{"formula": "second transition state in the aqueous cleavage of the Si-C bond of Si(OH)3-CH2NH2 (a cluster model of a low-k film, as made or after a plasma) by water", "case": "3 further explicit waters, in pure water, associative path; at this point: Si-C breaks and H transfer", "xc": "ωB97M-V/SMD//B3LYP-D4", "Si(central)–C(leaving) Wiberg index": 0.19, "IAO-derived charge of the silicon center [e]": 1.88, "IAO-derived partial atomic charge on the C being displaced [e]": -0.70}
{"formula": "second transition state in the aqueous cleavage of the Si-C bond of Si(OH)F2-CH2SiH3 (a cluster model of SiC or SiCO) by water", "case": "3 further explicit waters, in pure water, associative path; at this point: Si-C breaks and 2 H transfers", "xc": "ωB97M-V/SMD//B3LYP-D4", "Si(central)–C(leaving) Wiberg index": 0.46, "IAO-derived charge of the silicon center [e]": 1.90, "IAO-derived partial atomic charge on the C being displaced [e]": -1.08}
{"formula": "second transition state in the aqueous cleavage of the Si-C bond of Si(OH)3-CH2OH (a cluster model of a low-k film, as made or after a plasma) by OH⁻", "case": "3 further explicit waters, etchant at 1 mol/L, associative path; at this point: Si-C breaks and H transfer", "xc": "ωB97M-V/SMD//B3LYP-D4", "Si(central)–C(leaving) Wiberg index": 0.19, "IAO-derived charge of the silicon center [e]": 1.88, "IAO-derived partial atomic charge on the C being displaced [e]": -0.61}
{"formula": "the first transition state in the aqueous cleavage of the Si-C bond of SiF3-CH2SiH3 (a cluster model of SiC or SiCO) by HF", "case": "3 further explicit waters, etchant at 1 mol/L, associative path; at this point: Si-F forms and H transfer", "xc": "ωB97M-V/SMD//B3LYP-D4", "Si(central)–C(leaving) Wiberg index": 0.82, "IAO-derived charge of the silicon center [e]": 1.98, "IAO-derived partial atomic charge on the C being displaced [e]": -1.14, "Wiberg bond order (WBO) of the forming silicon–fluorine bond": 0.16}
{"formula": "first transition state in the aqueous cleavage of the Si-C bond of Si(CH2SiH3)(OH)2-CH2SiH3 (a cluster model of SiC or SiCO) by HF", "case": "3 further explicit waters, etchant at 1 mol/L, dissociative path; at this point: Si-C breaks and H transfer", "xc": "ωB97M-V/SMD//B3LYP-D4", "Si(central)–C(leaving) Wiberg index": 0.54, "IAO-derived charge of the silicon center [e]": 1.77, "IAO-derived partial atomic charge on the C being displaced [e]": -1.11}
{"formula": "the first transition state in the aqueous cleavage of the Si-C bond of SiF3-CH3 (a cluster model of a low-k organosilicate) by water", "case": "2 further explicit waters, in pure water, associative path; at this point: Si-O forms", "xc": "ωB97M-V/SMD//B3LYP-D4", "Si(central)–C(leaving) Wiberg index": 0.85, "IAO-derived charge of the silicon center [e]": 2.00, "IAO-derived partial atomic charge on the C being displaced [e]": -0.95, "Wiberg bond order (WBO) of the forming silicon–oxygen bond": 0.07}
{"formula": "intermediate in the aqueous oxidation of the Si-C bond of SiF3-CH3 (a cluster model of a low-k organosilicate) by HO2⁻", "case": "3 further explicit waters, etchant at 1 mol/L, multistep oxidation; at this point: adduct", "xc": "ωB97M-V/SMD//B3LYP-D4", "Si(central)–C(leaving) Wiberg index": 0.77, "IAO-derived charge of the silicon center [e]": 1.90, "IAO-derived partial atomic charge on the C being displaced [e]": -0.94, "Si-O WBO (newly formed bond)": 0.62}
{"formula": "intermediate in the aqueous cleavage of the Si-C bond of Si(OH)3-CH2SiH3 (a cluster model of SiC or SiCO) by OH⁻", "case": "1 further explicit water, etchant at 1 mol/L, associative path; at this point: adduct", "xc": "ωB97M-V/SMD//B3LYP-D4", "Si(central)–C(leaving) Wiberg index": 0.70, "IAO-derived charge of the silicon center [e]": 1.78, "IAO-derived partial atomic charge on the C being displaced [e]": -1.12}